amorphous InGaZnO4 of low density (5.24 g/cm³), O atom (bonded to 1 In and 2 Ga; 3.68 Å from the defect) at an O vacancy (charge +2; the missing O was bonded to 2 Ga and 1 Zn; nearest metals Zn at 2.8 Å, Ga at 3.0 Å, Ga at 3.1 Å, Ga at 3.1 Å and Zn at 3.1 Å)
functional: DFT (r2SCAN)
remark: not checked against measurements; a learned potential made the glass; includes a lasting rearrangement of the glass; without the cell's charged background, about 0.2 eV higher per unit of positive charge; with the core hole its sign may differ
O 1s BE shift (initial state only) vs. mean O BE of the defect-free film: 0.40 eV
initial-state O 1s core-level shift (CLS) from the same atom's binding energy in the pristine structure: 0.16 eV

low quartz (O2Si), Au on the Si site (Au_Si), charge +1, spin 1, about C1 symmetry, nucleus: O with 2 Si at 1.60 to 1.63 Å, 4.17 Å from the atom with the most spin
functional: hybrid DFT (HSE06)
¹⁷O isotropic hyperfine coupling constant: -0.38 MHz
anisotropic part b of the ¹⁷O hyperfine interaction (A∥ = a_iso + 2b): -4.45 MHz
nuclear quadrupole coupling constant of ¹⁷O: -4.69 MHz
η: 0.58
Voronoi spin population of the atom: 0.048 electrons
site-projected net spin of s character (PAW sphere): 0.001 electrons